Relaxed structures from a DFT study of Ta on Ge's site in Ge4Se3S (P-1)

They can include metastable forms and reference structures, such as a clean host or a free molecule. Learned potentials proposed many of the starting structures, and made any amorphous part.

A periodic cell (Ge71S18Se54Ta, charge -2, atomic moments summing to 0.6 μB), relaxed in r2SCAN+rVV10:
144
Lattice="7.2487 8.5952 -10.8559 7.1351 8.7137 10.8612 10.3895 -8.62 10.8881" pbc="T T T"
S 5.552 6.309 -7.041
Se 8.049 9.119 -6.883
Ge 7.967 6.548 -6.71
Ge 7.541 4.618 -4.135
Ge 10.027 7.597 -4.126
S 6.547 7.798 -3.997
Se 9.159 10.845 -4.001
Se 10.07 5.036 -3.854
S 12.418 7.967 -3.795
Se 9.446 7.979 -1.671
Se 11.877 10.861 -1.652
Se 4.695 2.159 -1.622
Se 10.581 2.161 -1.624
Se 7.094 5.092 -1.649
Se 12.986 5.065 -1.626
Ge 6.909 7.658 -1.58
Ge 9.34 10.523 -1.455
Ge 11.754 13.399 -1.451
Ge 8.045 1.85 -1.417
Ge 13.92 1.829 -1.395
Ge 2.157 1.851 -1.423
Ge 4.59 4.703 -1.376
Ge 10.471 4.693 -1.357
Ge 12.853 7.615 -1.43
Ge 15.673 12.556 1.345
Ge 6.092 1.026 1.362
Ge 11.988 0.996 1.449
Ge 17.822 1.033 1.437
Ge 8.51 3.879 1.436
Ge 14.377 3.891 1.425
Ge 10.866 6.807 1.358
Ge 16.785 6.761 1.447
Ge 13.31 9.66 1.421
Se 3.576 0.662 1.646
Se 9.441 0.653 1.594
Se 5.984 3.563 1.627
Se 11.846 3.558 1.625
Se 8.353 6.433 1.608
Se 14.238 6.438 1.613
Se 10.772 9.346 1.615
Se 16.663 9.333 1.59
Se 13.154 12.201 1.614
Se 15.575 15.091 1.647
Se 15.392 0.703 1.908
Se 17.695 3.473 1.932
S 7.848 9.319 3.748
S 4.15 -2.242 3.794
S 9.978 -2.248 3.788
Se 6.532 0.677 3.847
S 3.12 3.52 3.817
S 8.96 3.508 3.798
S 14.646 3.656 3.845
Se 5.388 6.484 3.825
Se 11.274 6.466 3.848
S 13.77 9.288 3.783
Se 10.17 12.244 3.824
Se 16.087 12.182 3.831
Se 12.295 0.706 3.921
Se 17.116 6.511 3.917
Ge 6.547 -1.868 4.106
Ge 9.095 1.069 4.093
Ge 5.484 3.926 4.115
Ge 11.338 3.901 4.115
Ge 7.907 6.892 4.09
Ge 13.813 6.869 4.097
Ge 16.179 9.588 4.086
Ge 10.232 9.697 4.098
Ge 12.709 12.611 4.103
Ge 12.363 -1.787 4.171
Ge 3.312 1.087 4.158
Ge 19.58 6.905 4.157
Ge 15.175 1.424 4.462
Ge 16.909 3.534 4.501
Ta 17.208 1.496 6.041
Ge 14.554 -1.077 6.616
Ge 19.39 4.753 6.645
Ge 6.184 -3.987 6.738
Ge 8.643 -1.016 6.74
Ge 5.115 1.801 6.71
Ge 10.898 1.82 6.748
Ge 7.566 4.764 6.748
Ge 13.368 4.816 6.749
Ge 12.361 10.535 6.75
Ge 18.245 10.532 6.749
Ge 12.044 -4.009 6.768
Ge 9.887 7.574 6.754
Ge 15.729 7.637 6.755
Se 8.703 -3.578 7.021
Se 14.556 -3.648 7.012
Se 7.634 2.214 7.02
Se 13.377 2.254 6.995
S 15.754 5.243 7.034
Se 12.411 7.979 7.026
Se 18.289 7.985 7.028
S 11.017 -0.629 7.067
S 9.952 5.152 7.077
S 21.772 5.171 7.067
S 14.743 10.902 7.078
S 20.634 10.903 7.087
Se 16.514 2.146 8.583
Se 14.043 -0.684 9.132
Se 18.807 5.076 9.147
Se 8.13 -0.667 9.227
Se 7.038 5.12 9.233
Se 12.897 5.116 9.248
Se 9.207 -6.448 9.254
Se 11.625 -3.539 9.269
Se 10.53 2.244 9.253
Ge 16.3 4.598 9.287
Se 9.452 8.02 9.252
Se 15.328 8.021 9.256
Se 21.217 8.001 9.282
Ge 11.516 -0.977 9.424
Ge 14.098 1.851 9.378
Ge 10.375 4.784 9.448
Ge 9.111 -3.902 9.532
Ge 8.022 1.875 9.525
Ge 12.816 7.65 9.528
Ge 18.695 7.599 9.524
Ge 6.937 7.663 9.515
Ge 15.344 -1.83 12.213
Ge 14.296 3.964 12.191
Ge 20.181 4 12.212
Ge 17.821 1.041 12.263
Ge 11.94 1.062 12.264
Ge 10.852 6.838 12.294
Ge 16.719 6.826 12.279
Ge 12.923 -4.75 12.368
Se 15.287 0.722 12.447
Se 17.66 3.59 12.436
Ge 22.619 6.906 12.374
Se 12.833 -2.192 12.525
Se 11.779 3.607 12.465
Se 14.189 6.503 12.475
Se 20.086 6.534 12.544
S 12.363 0.751 14.638
Se 14.697 3.624 14.702
Ge 14.748 1.072 14.946
Ge 17.22 4.048 14.94
Ge 11.343 4.034 14.957
Ge 14.415 -1.017 17.635
Ge 16.86 1.929 17.617
Se 16.939 -0.615 17.891
S 19.24 2.283 17.946

A periodic cell (Ge71S18Se54Ta, atomic moments summing to 1.9 μB), relaxed in r2SCAN+rVV10:
144
Lattice="7.2487 8.5952 -10.8559 7.1351 8.7137 10.8612 10.3895 -8.62 10.8881" pbc="T T T"
S 5.517 6.324 -7.064
Se 7.941 9.2 -6.955
Ge 7.908 6.604 -6.704
Ge 10.028 7.588 -4.155
Ge 7.54 4.619 -4.143
Se 9.068 10.847 -4.026
Se 10.069 5.035 -3.872
S 12.411 7.973 -3.816
Se 7.094 5.119 -1.669
Se 9.446 7.979 -1.702
Se 11.853 10.854 -1.672
Se 4.699 2.169 -1.641
Se 10.581 2.165 -1.639
Se 12.986 5.073 -1.64
Ge 6.913 7.687 -1.601
Ge 9.317 10.515 -1.486
Ge 11.75 13.39 -1.467
Ge 2.172 1.842 -1.446
Ge 8.051 1.85 -1.424
Ge 13.916 1.837 -1.429
Ge 4.597 4.715 -1.388
Ge 10.471 4.7 -1.373
Ge 12.846 7.62 -1.448
Ge 6.067 1.051 1.335
Ge 14.298 3.951 1.336
Ge 10.838 6.828 1.325
Ge 15.651 12.567 1.325
Ge 12.007 1.041 1.398
Ge 17.815 1.025 1.41
Ge 8.477 3.913 1.4
Ge 16.746 6.726 1.405
Ge 13.279 9.682 1.395
Se 3.563 0.668 1.65
Se 9.5 0.664 1.65
Se 5.952 3.587 1.615
Se 11.8 3.579 1.618
Se 8.329 6.458 1.59
Se 14.212 6.477 1.609
Se 10.75 9.363 1.599
Se 13.133 12.224 1.602
Se 16.666 9.264 1.654
Se 15.571 15.099 1.655
Se 15.357 0.678 1.808
Se 17.704 3.504 1.831
S 14.66 3.644 3.742
S 7.834 9.33 3.747
S 4.157 -2.249 3.787
S 10.041 -2.24 3.801
Se 6.498 0.7 3.832
S 3.09 3.553 3.795
S 8.911 3.554 3.777
Se 5.375 6.508 3.806
Se 11.238 6.495 3.831
S 13.716 9.328 3.773
Se 10.153 12.249 3.808
Se 16.065 12.208 3.826
Se 12.438 0.709 3.927
Se 17.136 6.355 3.935
Ge 6.547 -1.862 4.112
Ge 12.434 -1.873 4.148
Ge 9.012 1.132 4.131
Ge 11.288 3.946 4.116
Ge 5.468 3.959 4.107
Ge 7.899 6.91 4.08
Ge 13.761 6.909 4.106
Ge 10.216 9.701 4.088
Ge 16.106 9.663 4.128
Ge 12.684 12.614 4.096
Ge 3.243 1.137 4.161
Ge 14.925 1.314 4.239
Ge 16.979 3.802 4.262
Ta 17.073 1.594 6.001
Ge 6.184 -3.984 6.725
Ge 14.542 -1.073 6.653
Ge 8.654 -1.017 6.725
Ge 5.106 1.806 6.7
Ge 10.908 1.819 6.734
Ge 7.561 4.765 6.726
Ge 13.357 4.828 6.743
Ge 19.377 4.77 6.681
Ge 9.892 7.569 6.737
Ge 15.725 7.644 6.749
Ge 12.365 10.537 6.732
Ge 18.245 10.531 6.734
Ge 12.048 -4.006 6.753
S 16.925 -0.739 6.874
Se 8.706 -3.575 6.999
Se 14.566 -3.624 6.997
S 11.03 -0.623 7.043
Se 7.625 2.214 7.004
Se 13.401 2.261 6.964
S 15.749 5.236 7.008
Se 12.421 7.984 7.007
Se 18.28 7.986 7.007
S 9.949 5.143 7.056
S 21.75 5.166 7.054
S 14.747 10.91 7.067
S 20.635 10.904 7.063
Se 16.457 2.202 8.582
Se 14.038 -0.672 9.14
Se 11.619 -3.539 9.245
Se 8.128 -0.673 9.213
Se 10.532 2.236 9.238
Se 7.036 5.114 9.215
Se 12.899 5.118 9.239
Se 18.799 5.081 9.16
Se 9.461 8.011 9.232
Se 15.328 8.021 9.248
Se 9.201 -6.437 9.257
Ge 16.278 4.64 9.285
Se 21.213 8.009 9.256
Ge 11.507 -0.98 9.396
Ge 14.065 1.871 9.376
Ge 10.375 4.779 9.429
Ge 9.106 -3.893 9.498
Ge 8.028 1.865 9.507
Ge 18.692 7.612 9.497
Ge 6.948 7.65 9.492
Ge 12.813 7.653 9.515
Ge 15.349 -1.799 12.184
Ge 14.29 3.971 12.191
Ge 20.157 3.981 12.188
Ge 12.98 -4.732 12.336
Ge 11.939 1.032 12.29
Ge 17.801 1.058 12.261
Ge 10.852 6.838 12.292
Ge 16.746 6.835 12.293
Ge 22.615 6.842 12.339
Se 15.268 0.743 12.446
Se 17.641 3.605 12.434
Se 12.835 -2.188 12.499
Se 11.772 3.584 12.471
Se 14.21 6.519 12.486
Se 20.089 6.525 12.511
S 12.367 0.685 14.66
Se 14.69 3.636 14.701
Ge 17.221 4.042 14.946
Ge 12.431 -1.75 15
Ge 14.757 1.08 14.954
Ge 11.348 4.031 14.958
Ge 14.41 -1.015 17.617
Ge 16.87 1.924 17.625
Se 16.935 -0.626 17.879
S 19.255 2.289 17.934

A periodic cell (Ge31S8Se24Ta, charge +3), relaxed in r2SCAN+rVV10 with forces of up to 0.19 eV/Å left:
64
Lattice="-11.7588 0.0165 -0.0215 3.5389 -2.9523 -10.8487 -3.7098 -11.5476 0.0072" pbc="T T T"
Ge -3.547 -10.495 -9.586
Ge -11.748 -13.437 -9.481
Ge -5.865 -13.417 -9.491
Ge -6.972 -7.656 -9.53
Ge -1.092 -7.713 -9.476
Ge -9.364 -10.552 -9.414
Ge -4.476 -4.784 -9.395
Ge 1.362 -4.823 -9.35
Se -3.613 -7.972 -9.294
Se -6.031 -10.897 -9.228
Se -9.488 -8.019 -9.223
Se -1.145 -5.187 -9.154
Se -7.02 -5.116 -9.231
Se -8.345 -13.794 -9.133
Se -2.476 -13.82 -9.092
Se -0.133 -10.947 -9.103
S -3.149 -10.833 -7.164
S -8.925 -10.871 -7.049
Se -6.547 -7.969 -7.023
S -9.952 -5.163 -7.033
S -4.058 -5.136 -7.03
Se -7.614 -2.211 -7.004
Se -0.661 -8.109 -6.908
Se -1.63 -2.224 -6.932
Ge -4.017 -7.588 -6.773
Ge -8.832 -13.26 -6.67
Ge -2.909 -13.154 -6.709
Ge -0.815 -10.601 -6.714
Ge -6.53 -10.502 -6.726
Ge -9.848 -7.597 -6.715
Ge -7.571 -4.775 -6.731
Ge -1.668 -4.806 -6.678
Ge -1.902 -7.069 -4.307
Ge -5.394 -4.052 -4.299
Ge -3.021 -1.334 -4.344
Ta -13.022 -12.351 -4.203
Ge -7.897 -6.86 -4.205
Ge -4.311 -9.844 -4.099
Ge -10.28 -9.456 -4.09
Ge 0.182 -3.927 -4.083
Se -10.528 -12.075 -3.951
Se -5.384 -6.556 -3.871
S -9.19 -3.177 -3.94
S -1.863 -9.703 -3.781
S -7.892 -9.268 -3.831
Se -11.252 -6.437 -3.842
S -3.014 -3.695 -3.834
Se -4.1 -12.366 -3.736
Se -6.041 -3.506 -1.823
Se -3.585 -0.712 -1.829
Se -4.875 -9.429 -1.654
Se -2.436 -6.616 -1.741
Se -8.374 -6.302 -1.716
Se -10.729 -9.277 -1.581
Ge -8.522 -3.781 -1.555
Se -11.886 -3.648 -1.582
Se -9.396 -0.7 -1.639
Ge -7.41 -9.74 -1.488
Ge -6.066 -1.03 -1.47
Ge -13.221 -9.678 -1.354
Ge -4.938 -6.891 -1.384
Ge -2.645 -4.079 -1.415
Ge -10.851 -6.725 -1.301
Ge -0.146 -1.156 -1.125

A periodic cell (Ge31S8Se24Ta, charge +3), relaxed in r2SCAN+rVV10 with forces of up to 0.12 eV/Å left:
64
Lattice="-11.7588 0.0165 -0.0215 3.5389 -2.9523 -10.8487 -3.7098 -11.5476 0.0072" pbc="T T T"
Ge -5.838 -13.372 -9.568
Ge -9.268 -10.523 -9.455
Ge -0.938 -7.71 -9.526
Ge -11.658 -13.424 -9.432
Ge -3.41 -10.658 -9.436
Ge -6.884 -7.579 -9.438
Ge -4.488 -4.734 -9.389
Ge 1.38 -4.734 -9.34
Se -8.328 -13.766 -9.207
Se -5.938 -10.866 -9.203
Se -0.021 -10.908 -9.156
Se -3.463 -8.08 -9.196
Se -9.376 -7.967 -9.248
Se -1.1 -5.146 -9.175
Se -6.986 -5.07 -9.13
Se -2.398 -13.79 -8.902
S -8.808 -10.855 -7.072
S -2.963 -10.895 -6.999
Se -0.607 -8.031 -7.026
Se -6.479 -7.917 -6.961
S -9.899 -5.222 -6.966
S -3.965 -5.093 -6.983
Se -1.74 -2.172 -6.969
Se -7.566 -2.113 -6.957
Ge -1.647 -4.664 -6.802
Ge -8.767 -13.253 -6.706
Ge -12.277 -10.542 -6.667
Ge -6.421 -10.486 -6.684
Ge -9.838 -7.734 -6.715
Ge -3.987 -7.497 -6.601
Ge -3.038 -13.19 -6.547
Ge -7.478 -4.615 -6.543
Ge 0.445 -4.567 -5.107
Ge -10.087 -9.882 -4.182
Ge -7.861 -6.952 -4.106
Ge -2.086 -6.891 -4.112
S -8.754 -3.66 -4.061
Ge -7.277 -12.574 -4.043
Ge -4.377 -9.598 -4.049
Se -11.293 -6.666 -3.965
Ge -5.552 -3.952 -4.05
Se -10.003 -12.373 -3.811
S -7.741 -9.35 -3.755
S -2.004 -9.272 -3.815
Se -5.363 -6.5 -3.8
S -3.19 -3.454 -3.848
Ta -10.5 -2.286 -3.794
Se -4.431 -12.165 -3.707
Se -9.377 -0.755 -2.043
Se -11.723 -3.487 -1.924
Se -10.767 -9.347 -1.708
Se -4.835 -9.323 -1.551
Se -8.289 -6.535 -1.573
Se -2.429 -6.345 -1.637
Ge -13.272 -9.705 -1.537
Ge -2.657 -3.791 -1.547
Se -5.811 -3.597 -1.518
Se -3.477 -0.646 -1.49
Ge -7.363 -9.642 -1.363
Ge -10.786 -6.812 -1.329
Ge -4.918 -6.791 -1.286
Ge -6.008 -1.026 -1.316
Ge -0.031 -1.055 -1.202
Ge -8.133 -4.187 -0.612

A periodic cell (Ge71S18Se54Ta, charge +1, atomic moments summing to 1.3 μB), relaxed in r2SCAN+rVV10:
144
Lattice="7.2487 8.5952 -10.8559 7.1351 8.7137 10.8612 10.3895 -8.62 10.8881" pbc="T T T"
S 5.525 6.314 -7.073
Se 7.926 9.216 -6.969
Ge 7.905 6.604 -6.717
Ge 10.065 7.548 -4.196
Ge 7.557 4.593 -4.14
Se 10.086 5.004 -3.869
S 12.433 7.945 -3.821
Se 7.095 5.109 -1.669
Se 9.458 7.954 -1.745
Se 11.861 10.845 -1.704
Se 10.592 2.147 -1.646
Se 4.703 2.159 -1.65
Se 12.992 5.059 -1.629
Ge 6.937 7.661 -1.575
Ge 9.339 10.476 -1.507
Ge 11.747 13.384 -1.478
Ge 2.174 1.828 -1.448
Ge 8.062 1.829 -1.422
Ge 13.918 1.832 -1.435
Ge 4.597 4.701 -1.385
Ge 10.483 4.682 -1.364
Ge 12.857 7.6 -1.45
Ge 6.063 1.044 1.335
Ge 14.298 3.949 1.322
Ge 10.845 6.82 1.319
Ge 15.646 12.581 1.322
Ge 12.004 1.035 1.395
Ge 17.805 1.043 1.386
Ge 8.479 3.905 1.389
Ge 16.742 6.737 1.399
Ge 13.279 9.68 1.39
Se 5.951 3.58 1.622
Se 11.807 3.571 1.632
Se 8.338 6.446 1.58
Se 14.215 6.468 1.606
Se 10.749 9.357 1.591
Se 13.131 12.225 1.58
Se 3.558 0.662 1.657
Se 9.502 0.654 1.656
Se 16.663 9.273 1.674
Se 15.575 15.122 1.654
Se 15.352 0.668 1.77
Se 17.714 3.515 1.849
S 14.679 3.623 3.738
S 7.83 9.321 3.743
S 4.158 -2.254 3.783
S 10.045 -2.256 3.793
Se 6.481 0.698 3.835
S 3.096 3.543 3.78
S 8.91 3.554 3.766
Se 5.382 6.5 3.806
Se 11.238 6.494 3.827
S 13.702 9.33 3.771
Se 10.157 12.238 3.799
Se 16.051 12.229 3.828
Se 12.458 0.694 3.927
Se 17.139 6.368 3.932
Ge 6.545 -1.868 4.114
Ge 12.431 -1.904 4.143
Ge 8.999 1.134 4.131
Ge 11.282 3.947 4.123
Ge 5.475 3.956 4.108
Ge 7.906 6.898 4.069
Ge 13.757 6.907 4.1
Ge 10.211 9.688 4.08
Ge 16.082 9.679 4.144
Ge 12.688 12.592 4.077
Ge 3.239 1.138 4.154
Ge 14.925 1.291 4.175
Ge 16.983 3.836 4.26
Ta 17.067 1.556 6.055
Ge 6.191 -3.991 6.734
Ge 14.448 -1.106 6.655
Ge 8.665 -1.026 6.719
Ge 5.139 1.78 6.69
Ge 10.946 1.794 6.71
Ge 7.574 4.76 6.723
Ge 13.386 4.815 6.72
Ge 19.373 4.8 6.675
Ge 9.897 7.56 6.744
Ge 12.374 10.513 6.728
Ge 18.258 10.519 6.728
Ge 12.037 -4.017 6.766
Se 19.428 2.23 6.83
Ge 15.737 7.649 6.752
S 16.84 -0.692 6.894
Se 13.451 2.237 6.933
Se 8.712 -3.582 6.998
Se 14.56 -3.629 7.002
S 11.043 -0.64 7.043
Se 7.639 2.207 7.014
S 15.77 5.232 6.989
S 21.736 5.161 7.049
Se 12.428 7.962 7.005
Se 18.288 7.974 7.006
S 9.958 5.132 7.054
S 14.756 10.89 7.066
S 20.645 10.894 7.06
Se 16.494 2.212 8.608
Se 14.025 -0.687 9.139
Se 18.805 5.073 9.15
Se 8.141 -0.687 9.208
Se 10.557 2.226 9.207
Se 7.032 5.107 9.201
Se 12.91 5.096 9.212
Se 9.46 8.001 9.234
Se 9.206 -6.446 9.258
Se 11.61 -3.545 9.253
Ge 16.279 4.666 9.274
Se 15.337 8.002 9.253
Se 21.213 8.004 9.265
Ge 11.488 -0.99 9.405
Ge 14.072 1.856 9.355
Ge 10.385 4.767 9.42
Ge 9.101 -3.902 9.496
Ge 8.055 1.848 9.506
Ge 6.949 7.645 9.483
Ge 12.823 7.631 9.509
Ge 18.696 7.609 9.496
Ge 15.36 -1.803 12.191
Ge 14.288 3.97 12.195
Ge 20.151 3.971 12.186
Ge 12.993 -4.735 12.325
Ge 11.935 1.037 12.293
Ge 17.8 1.055 12.265
Ge 10.863 6.836 12.29
Ge 16.744 6.829 12.293
Ge 22.617 6.821 12.333
Se 15.268 0.738 12.449
Se 17.639 3.6 12.426
Se 12.847 -2.198 12.491
Se 11.771 3.584 12.462
Se 14.208 6.519 12.493
Se 20.09 6.514 12.512
S 12.371 0.679 14.657
Se 14.684 3.632 14.699
Ge 11.344 4.025 14.949
Ge 17.217 4.021 14.937
Ge 12.443 -1.753 14.99
Ge 14.757 1.076 14.954
Ge 14.413 -1.008 17.628
Ge 16.872 1.918 17.629
Se 16.939 -0.632 17.877
S 19.256 2.279 17.939

A periodic cell (Ge31S8Se24Ta, charge +1, atomic moments summing to 1.3 μB), relaxed in r2SCAN+rVV10 with forces of up to 0.15 eV/Å left:
64
Lattice="-11.7588 0.0165 -0.0215 3.5389 -2.9523 -10.8487 -3.7098 -11.5476 0.0072" pbc="T T T"
Ge -3.538 -10.51 -9.577
Ge -5.956 -13.412 -9.505
Ge -1.104 -7.695 -9.489
Ge -6.993 -7.55 -9.519
Ge -11.792 -13.432 -9.356
Ge -9.322 -10.545 -9.408
Ge 1.337 -4.825 -9.37
Ge -4.596 -4.726 -9.414
Se -3.612 -7.984 -9.281
Se -8.463 -13.746 -9.161
Se -6.036 -10.871 -9.241
Se -9.488 -8.003 -9.219
Se -2.524 -13.825 -9.125
Se -0.112 -10.931 -9.096
Se -1.178 -5.185 -9.141
Se -7.103 -5.035 -9.109
S -3.151 -10.865 -7.167
S -4.114 -5.115 -7.057
S -8.879 -10.829 -7.037
Se -6.542 -7.946 -7.019
S -10.028 -5.155 -7.019
Se -1.796 -2.224 -6.975
Se -0.661 -8.132 -6.912
Ge -4.031 -7.538 -6.771
Se -7.699 -2.11 -6.79
Ge -3.002 -13.244 -6.686
Ge -0.834 -10.626 -6.726
Ge -6.481 -10.477 -6.725
Ge -9.865 -7.594 -6.695
Ge -1.75 -4.764 -6.664
Ge -8.811 -13.208 -6.598
Ge -7.693 -4.718 -6.54
Ta -12.659 -12.392 -4.529
Ge -1.838 -7.132 -4.354
Ge 0.373 -3.921 -4.164
Ge -3.097 -1.197 -4.168
Ge -4.264 -9.837 -4.142
Ge -10.151 -9.574 -4.122
Ge -7.852 -6.861 -4.147
Ge -5.451 -3.926 -4.145
S -9.039 -3.324 -3.971
Se -10.172 -12.096 -3.949
S -1.809 -9.785 -3.86
Se -11.201 -6.459 -3.883
Se -5.357 -6.453 -3.853
Se -4.25 -12.348 -3.812
S -7.773 -9.264 -3.804
S -3.067 -3.595 -3.81
Se -9.366 -0.764 -1.876
Se -2.41 -6.586 -1.779
Se -4.788 -9.393 -1.659
Se -8.368 -6.321 -1.691
Se -11.848 -3.615 -1.66
Se -6.023 -3.477 -1.685
Se -3.546 -0.663 -1.68
Se -10.683 -9.309 -1.625
Ge -8.545 -3.755 -1.555
Ge -7.321 -9.676 -1.45
Ge -13.173 -9.811 -1.425
Ge -4.883 -6.871 -1.381
Ge -10.849 -6.763 -1.353
Ge -2.592 -4.053 -1.446
Ge -6.074 -0.961 -1.42
Ge -0.096 -1.112 -1.287

A periodic cell (Ge31S8Se24Ta, charge -1, atomic moments summing to 1.3 μB), relaxed in r2SCAN+rVV10 with forces of up to 0.20 eV/Å left:
64
Lattice="-11.7588 0.0165 -0.0215 3.5389 -2.9523 -10.8487 -3.7098 -11.5476 0.0072" pbc="T T T"
Ge -3.449 -10.485 -9.569
Ge -6.893 -7.767 -9.609
Ge -1.037 -7.64 -9.563
Ge -11.68 -13.487 -9.508
Ge -9.278 -10.659 -9.478
Ge 1.359 -4.926 -9.456
Ge -5.736 -13.561 -9.432
Se -6.958 -5.216 -9.386
Ge -4.359 -4.911 -9.351
Se -5.927 -10.998 -9.252
Se -9.416 -8.12 -9.314
Se -3.563 -7.978 -9.279
Se -8.229 -13.885 -9.159
Se -2.372 -13.858 -9.148
Se -0.03 -11.013 -9.094
Se -1.052 -5.222 -9.06
S -3.008 -10.775 -7.16
S -8.832 -10.966 -7.106
Se -6.536 -8.051 -7.097
S -9.843 -5.284 -7.135
Se -0.6 -8.115 -7.014
S -4.154 -5.158 -7.048
Se -7.518 -2.408 -6.983
Ge -7.44 -5.03 -6.879
Se -1.433 -2.096 -6.851
Ge -2.718 -13.065 -6.809
Ge -6.453 -10.558 -6.753
Ge -9.818 -7.679 -6.78
Ge -0.667 -10.6 -6.651
Ge -3.998 -7.44 -6.73
Ge -4.984 -1.816 -6.668
Ge -1.294 -4.279 -5.512
Ta -8.912 -1.654 -4.818
Ge -10.278 -9.754 -4.166
Ge -7.981 -6.987 -4.174
Ge -1.909 -6.988 -4.204
Ge -5.826 -3.987 -4.178
Ge 0.52 -2.884 -4.246
Ge -4.35 -9.674 -4.133
Ge -3.239 -1.115 -4.127
Se -10.212 -12.342 -3.991
S -8.39 -3.905 -4.006
Se -11.224 -6.582 -3.91
Se -5.467 -6.522 -3.917
S -2.983 -3.523 -3.88
S -7.878 -9.404 -3.847
S -1.977 -9.415 -3.849
Se -4.485 -12.236 -3.657
Se -9.402 -0.85 -2.235
Se -11.641 -3.603 -1.871
Se -10.746 -9.498 -1.677
Se -4.901 -9.354 -1.657
Se -8.35 -6.56 -1.66
Se -2.457 -6.465 -1.705
Ge -13.243 -9.952 -1.575
Ge -8.376 -4.001 -1.599
Se -5.804 -3.647 -1.646
Se -3.646 -0.71 -1.649
Ge -7.444 -9.707 -1.489
Ge -10.886 -6.915 -1.472
Ge -2.434 -3.929 -1.546
Ge -4.973 -6.791 -1.425
Ge -6.158 -1.114 -1.446
Ge 0.054 -1.168 -1.196

A periodic cell (Ge71S18Se54Ta, charge +2, atomic moments summing to 0.7 μB), relaxed in r2SCAN+rVV10:
144
Lattice="7.2487 8.5952 -10.8559 7.1351 8.7137 10.8612 10.3895 -8.62 10.8881" pbc="T T T"
S 5.471 6.363 -7.027
Ge 7.825 6.723 -6.628
Ge 10.372 9.856 -6.512
Ge 10.072 7.571 -4.187
Ge 7.559 4.602 -4.121
Se 10.082 5.034 -3.847
S 12.438 7.977 -3.808
Se 9.449 7.996 -1.728
Se 11.85 10.878 -1.724
Se 4.709 2.161 -1.612
Se 10.588 2.186 -1.623
Se 7.094 5.13 -1.647
Se 12.984 5.101 -1.615
Ge 6.954 7.667 -1.527
Ge 9.326 10.524 -1.456
Ge 11.754 13.41 -1.456
Ge 2.184 1.823 -1.396
Ge 8.069 1.834 -1.401
Ge 13.923 1.869 -1.42
Ge 12.871 7.646 -1.434
Ge 4.593 4.704 -1.34
Ge 10.474 4.722 -1.338
Ge 14.258 4.019 1.266
Ge 10.839 6.851 1.34
Ge 6.003 1.086 1.402
Ge 11.967 1.082 1.383
Ge 8.449 3.944 1.414
Ge 16.72 6.803 1.396
Ge 13.283 9.724 1.415
Ge 15.632 12.666 1.369
Ge 17.832 1.061 1.538
Se 11.771 3.611 1.623
Se 8.331 6.487 1.599
Se 14.189 6.533 1.596
Se 10.755 9.387 1.609
Se 13.121 12.272 1.612
Se 9.493 0.68 1.721
Se 5.925 3.622 1.678
Se 16.659 9.338 1.682
Se 3.514 0.718 1.802
Se 15.354 0.687 1.772
Se 17.712 3.563 1.837
Se 15.543 15.206 1.75
S 14.662 3.671 3.687
S 4.164 -2.227 3.839
S 10.057 -2.228 3.824
S 8.905 3.603 3.79
Se 11.235 6.522 3.847
S 7.839 9.357 3.772
S 13.703 9.362 3.792
Se 10.155 12.263 3.83
Se 6.495 0.729 3.89
Se 12.477 0.714 3.933
S 3.052 3.642 3.861
Se 17.118 6.433 3.939
Se 16.051 12.279 3.864
Ge 6.55 -1.843 4.147
Se 18.168 0.732 4.108
Ge 14.89 1.343 4.116
Ge 11.283 3.984 4.124
Ge 7.911 6.936 4.097
Ge 13.753 6.939 4.105
Ge 10.222 9.712 4.102
Ge 12.678 12.632 4.114
Ge 12.449 -1.912 4.156
Ge 8.987 1.2 4.191
Ge 16.97 3.93 4.206
Ge 5.447 4.014 4.167
Ge 16.08 9.735 4.157
Ta 16.697 1.722 6.307
Ge 11.152 1.654 6.541
Ge 6.183 -3.962 6.742
Ge 14.351 -1.114 6.725
Ge 8.665 -1.031 6.704
Ge 5.15 1.806 6.679
Ge 7.586 4.8 6.739
Ge 13.533 4.793 6.711
Ge 19.332 4.868 6.727
Ge 18.257 10.567 6.747
Ge 12.029 -4.031 6.803
Ge 9.905 7.598 6.774
Ge 15.805 7.655 6.754
Ge 12.37 10.526 6.755
S 16.715 -0.559 6.948
Se 13.878 2.21 6.928
Se 19.215 2.293 6.899
Se 8.706 -3.573 7.012
Se 14.548 -3.626 7.048
S 11.074 -0.705 7.037
Se 7.657 2.236 7.008
S 9.968 5.169 7.042
S 15.884 5.207 7.034
Se 12.439 7.979 7.014
Se 18.325 8.022 7.039
S 21.709 5.186 7.074
S 14.756 10.906 7.087
S 20.64 10.931 7.076
Se 16.543 2.222 8.908
Se 10.684 2.206 9.06
Se 8.166 -0.665 9.194
Se 14 -0.693 9.219
Se 7.04 5.12 9.223
Se 12.971 5.076 9.187
Se 18.825 5.138 9.223
Se 9.204 -6.421 9.281
Se 11.603 -3.531 9.286
Se 9.481 8 9.277
Se 15.368 8.002 9.26
Se 21.223 8.044 9.29
Ge 11.463 -0.979 9.444
Ge 10.449 4.725 9.38
Ge 16.324 4.746 9.396
Ge 9.096 -3.884 9.515
Ge 14.066 1.841 9.489
Ge 8.172 1.859 9.469
Ge 12.857 7.614 9.508
Ge 6.965 7.651 9.515
Ge 18.716 7.678 9.542
Ge 15.36 -1.77 12.228
Ge 14.283 4.01 12.223
Ge 20.154 3.984 12.213
Ge 11.934 1.084 12.309
Ge 17.811 1.082 12.297
Ge 16.74 6.853 12.33
Ge 13.003 -4.697 12.381
Ge 22.612 6.822 12.362
Ge 10.829 6.915 12.362
Se 12.848 -2.154 12.516
Se 15.275 0.776 12.472
Se 11.769 3.626 12.475
Se 17.641 3.621 12.462
Se 20.083 6.532 12.529
Se 14.208 6.551 12.521
Se 15.769 -2.068 14.728
S 12.361 0.721 14.674
Se 14.681 3.668 14.719
Ge 12.446 -1.707 15.008
Ge 14.748 1.115 14.979
Ge 17.216 4.047 14.973
Ge 11.35 4.054 14.971
Ge 14.422 -0.98 17.652
Ge 16.881 1.932 17.655
Se 16.948 -0.614 17.91
S 19.262 2.278 17.986
